First-principles data

GGA-PBEsol predicts that the neutral point defect P_Rh (site 2 of 2) in trigonal LaRh2P2 (space group P3221, no. 154) (30-atom simulation cell) has a density of states within about 0.4 eV of the Fermi level of 0.528 states/eV per atom.

r²SCAN predicts that the neutral point defect Vac_Ta in rhombohedral Ti3TaC2N2 (space group R-3m, no. 166) (32-atom simulation cell) has a density of states within about 0.4 eV of the Fermi level of 0.305 states/eV per atom.

LAK gives monoclinic Mn2Ir2Ni5 (space group C2/m, no. 12) a density of states within about 0.4 eV of the Fermi level of 0.792 states/eV per atom, a spin polarisation near the Fermi level of -35.80 % and a largest spin moment on one atom of 3.718 μB.

SOGGA gives tetragonal RhCo4Ga5 (space group P4/mmm, no. 123) a density of states within about 0.4 eV of the Fermi level of 0.540 states/eV per atom, a spin polarisation near the Fermi level of 8.17 % and a largest spin moment on one atom of 0.232 μB.